First-principles data

rutile germanium dioxide [No. 136] was studied in HSE06 with spin-orbit coupling where it matters, where its m_e* equals 0.28 m_0.

Bi2GeO5 [No. 36] was studied in HSE06 with spin-orbit coupling where it matters, where its m_e* equals 0.61 m_0.

TlInO2(OH)2 [No. 6] was studied in HSE06 with spin-orbit coupling where it matters, over all directions, where its m_e* equals 0.25 m_0.

ordered Mg0.6Zn0.4InNS [No. 26] (carriers: electrons) was studied in HSE06 with spin-orbit coupling where it matters, over all directions, where its m_e* equals 0.23 m_0.

Mg2Zn2InNS4 [No. 29] was studied in HSE06 with spin-orbit coupling where it matters, over all directions, where its m_e* equals 0.39 m_0.

ZnIn2SnP4 [No. 121] was studied in HSE06 with spin-orbit coupling where it matters, over all directions, where its m_e* equals 0.11 m_0.

Within HSE06 with spin-orbit coupling where it matters, PbGe2O6 [P-31m] is found to have a m_e* of 0.18 m_0.

Within r²SCAN, without spin-orbit coupling, over all directions, In4GaN5 [P21] is found to have a m_e* of 0.05 m_0.

BiMgZnInO6 [No. 33] was studied in HSE06 with spin-orbit coupling where it matters, over all directions, where its m_e* equals 0.28 m_0.